{"formula": "beta-Nb2C", "sg": "P-31m", "case": "(10-10) surface, 20.2 Å film", "xc": "rev-vdW-DF2", "E_vac − E_F [eV]": 3.9}
{"formula": "orthorhombic AgGaSe2", "experiment": "AgGaSe2 (I-42d): formation enthalpy = -239.4 kJ/mol (298 K, EMF)", "xc": "PBEsol", "formation enthalpy [eV/atom]": -0.4}
{"formula": "LaAt3", "sg": "#63", "case": "atomically thin sheet, 1 layer", "xc": "rVV10", "effective mass of electrons [mₑ]": 1.70}
{"formula": "trigonal silver fulminate (AgNCO)", "sg": "R-3", "case": "Cu substituting for Ag, 1 in 6", "xc": "r²SCAN+D4", "remark": "doubtful: it includes the strain energy of another functional's geometry", "energy of substitution [eV]": -0.3}
{"formula": "(100)-oriented V7Ru surface", "sg": "#139", "case": "6.3 Å film", "xc": "HSE06", "D(E) averaged from about 0.2 eV below to about 0.2 eV above E_F [states/eV per atom]": 0.880}
{"formula": "Ti2TaMn3", "sg": "P4/mmm", "case": "(110) surface, 8.4 Å film", "xc": "PBEsol", "D(E) averaged from about 0.2 eV below to about 0.2 eV above E_F [states/eV per atom]": 1.104, "spin polarization ratio near the Fermi energy [%]": -26.28, "largest atomic spin magnetic moment [μ_B]": 1.999}
{"formula": "FrKCl2", "sg": "R-3m", "xc": "HLE16", "effective mass of electrons [mₑ]": 0.52}
{"formula": "Pd13Te3", "sg": "Fd-3m", "xc": "HISS", "D(E) averaged from about 0.4 eV below to about 0.4 eV above E_F [states/eV per atom]": 0.373}